In2GaP3 (P3m1) by PBE+D3(BJ) -> formation energy -0.27 eV per atom
ZrMo3N4 (P-6m2), P3m1 site ordering, fraction of unlike pairs = 6% by PBEsol -> density of states within about 0.4 eV of the Fermi level 0.421 states/eV per atom, shear modulus (Hill average) 215.9 GPa, Young's modulus (Hill average) 534.1 GPa, energy relative to the P-3m1 order 22.17 meV/atom, Poisson's ratio (Hill average) 0.237, longitudinal speed of sound in a polycrystal 8.452 km/s
SrMn4AlO7 (Cmc21) by r²SCAN -> net magnetic moment 0.08 μB per atom
CuPbAs (P42/mmc) by PBEsol (remark: without LO-TO splitting) -> highest zone-center phonon frequency 351 cm⁻¹
GeBiSb3S7 (P3m1) by rVV10 -> formation energy -0.39 eV per atom
HfTaC2 (P-4m2) by PET-OMat-S (machine-learned potential) -> volume 15.0 Å³ per atom
Hf2Pt3Se10 (P-3m1) by PBE+D3(BJ) -> density of states within about 0.4 eV of the Fermi level 0.177 states/eV per atom
marcasite-type ruthenium diarsenide, uniaxial strain ε = +1.5% along [010] by RPBE (remark: without LO-TO splitting) -> highest zone-center phonon frequency 280 cm⁻¹
alpha-quartz germanium dioxide, uniaxial strain ε = +0.75% along [1-100] by PBEsol -> energy relative to the unstrained cell 0.049 meV/atom, uniaxial stress, positive in tension 0.339 GPa
Zn4S2SeTe (P3m1) by SevenNet-0+D3(BJ) (machine-learned potential) -> lowest optical phonon at the zone centre (negative if imaginary) 34.01 cm⁻¹
Nb2V2GeSi (P4mm) by r²SCAN -> density of states within about 0.2 eV of the Fermi level 0.497 states/eV per atom
Fe4CoNi2 (R-3m) by PBE -> density of states within about 0.2 eV of the Fermi level 1.134 states/eV per atom, spin polarisation near the Fermi level -72.51 %, largest spin moment on one atom 2.778 μB
Ag2Cu2PBr (P4mm) by LDA -> density of states within about 0.2 eV of the Fermi level 0.240 states/eV per atom
AlB2N3 (Cm), -2.4% biaxial strain parallel to (001) by LDA -> hole mass (harmonic mean over directions) 1.052 m_e, energy relative to the unstrained cell 18.56 meV/atom, mean in-plane stress, positive in tension -13.23 GPa
MnFeCo (P3m1), uniaxial strain ε = +0.8% along [11-20] by MEAM (force field) -> volume 11.7 Å³ per atom
rock-salt KBr (Fm-3m), at 4 GPa by r²SCAN -> lattice constant a 6.254 Å, density 3.232 g/cm³, mean distance to the nearest neighbour 3.127 Å, shortest distance from Br to its first shell of neighbours 3.127 Å, longest distance from Br to its first shell of neighbours 3.127 Å, change in volume -15.24 % [lab value: KBr (Fm-3m) at ambient pressure: density = 2.7 g/cm³ (298 K); KBr (rock-salt, Fm-3m) at ambient pressure: a = 6.58 Å (powder X-ray diffraction)]